Simulation summary

TiN (100), bare, reaction RuCp2 → C10H9Ru* + H* (by C-H scission, with the H going to the surface's N; RuCp2 = bis(cyclopentadienyl)ruthenium) at a full inhibitor layer of acetic acid (bound by AcOH → C2H3O2* + ½ H2; 5.6 per nm²), less one molecule per cell,, 1.78 nm² surface unit cell, gas-phase pressure of 10 Pa | transition-state theory on optB88-vdW//r²SCAN+rVV10 (remark: not checked against measurements; with estimated vibrations) | log k (base 10, k in s⁻¹) for the surface reaction from the adsorbed state at 250 °C -4.2
amorphous SiO2 surface with an OH density of 4.1 nm⁻², reaction [C4H12NSi]* + Ru(acac)2(CO)2 → [C4H12NSi]Ru(acac)2(CO)* + CO (Ru(acac)2(CO)2 = bis(acetylacetonato)dicarbonylruthenium) at a full inhibitor layer of bis(dimethylamino)dimethylsilane (bound by SiMe2(NMe2)2 + H* → SiC4H12N* + C2H7N; 2.1 per nm²), less one molecule per cell,, 1.45 nm² surface unit cell, gas-phase pressure of 10 Pa | transition-state theory on optB88-vdW//r²SCAN+rVV10 (remark: not checked against measurements; one patch of a glass that a learned potential made; the reference layer relaxed to a lower form; the slab has a lower form; with estimated vibrations) | log k (base 10, k in s⁻¹) for the surface reaction from the adsorbed state at 250 °C -11.5